{"formula": "α-cristobalite SiO2(101) with 4.9 F per nm²", "case": "etch step (*O)SiF3 + H2O(g) → *OH + SiF3(OH)(g) (H2O breaking the last Si-O back bond; once the site has reacted with 2 HF), 1.63 nm² cell", "xc": "HSE06-D3(BJ)//r²SCAN+rVV10", "theoretical gap between the highest occupied and lowest unoccupied levels of the thin slab before reaction, including surface states [eV]": 8.10, "highest occupied orbital energy of the initial slab on the absolute vacuum scale [eV]": -10.12, "lowest unoccupied level of the slab relative to the vacuum level before reaction [eV]": -2.02, "theoretical electronic gap of the thin slab model at the TS geometry, counting surface states [eV]": 8.11, "theoretical electronic band gap of the thin slab model at the end of the step, including surface states, with any evolved gas removed [eV]": 7.95, "E_HOMO − E_vac of the slab (after the step, any gaseous product desorbed) [eV]": -9.79}
{"formula": "free-standing α-Al2O3(10-10) slab (corundum, R-3c) with 12 cation layers", "case": "indexing cell 4.8 Å × 4.8 Å × 13.0 Å, NH3 uptake of 2 per 62 Å² per side", "xc": "r²SCAN+rVV10", "remark": "not checked against measurements; sensitive to the arrangement of H", "absolute value of the vacuum-level discontinuity across the film [eV]": 0.00}
{"formula": "gas-phase dissociative electron attachment e⁻ + SnMe3(NH2) → SnMe3 + NH2⁻", "xc": "CCSD(T)//ωB97X-D3(BJ)", "remark": "not checked against measurements", "thermodynamic threshold (T = 0 K) [eV]": 2.63}
{"formula": "silicon-I", "case": "tantalum in an interstitial position, charge 0, spin 1/2, about C3v symmetry, nucleus: Si with 4 Si at 2.32 to 2.35 Å, 4.84 Å from the atom with the most spin", "xc": "DD-PBE0 on HSE06 geometries", "remark": "sensitive to the k-mesh", "spin density integrated over the atom's Voronoi cell [electrons]": 0.030}
{"formula": "the gas-phase reaction CaH2 → CaH + H", "xc": "ωB97M(2)//PBE0-D3(BJ)", "remark": "not checked against measurements", "bond-breaking enthalpy at 298 K [kJ/mol]": 244.0}
{"formula": "bond scission of adsorbed Al(CH3O)(CH3) that gives Al(CH3O)* and CH3* on the Al-terminated (110) surface of Al3Ta", "xc": "RPBE//rev-vdW-DF2", "activation barrier relative to the adsorbed reactant [eV]": 1.13}
{"formula": "interstitial H near the interface of orthorhombic Hf0.5Zr0.5O2(100) on amorphous SiO2", "case": "2.7 Å into the amorphous SiO2 from interface 2, bonded to 1 O at charge +1, bonded to 1 Si + 1 Zr at charge -1", "xc": "HSE06", "remark": "one site in one model", "net magnetic moment (spin only) in charge state 0 [Bohr magnetons]": 1, "IAO atomic charge of H for the defect in charge state 0 [e]": 0.01, "largest Hirshfeld-projected spin on any one atom, an H atom, charge state 0 [Bohr magnetons]": 0.90}
{"formula": "SiF2 on Si-terminated hexagonal MoSi2(10-11)", "xc": "detailed balance with unit sticking on optB88-vdW//rev-vdW-DF2", "remark": "the same calculation in rev-vdW-DF2 missed its lab check on binding energies", "base-10 logarithm of the desorption rate constant in s⁻¹ at 200 °C": -4.6, "base-10 logarithm of the desorption rate constant in s⁻¹ at 300 °C": -0.9, "base-10 logarithm of the desorption rate constant in s⁻¹ at 400 °C": 1.7}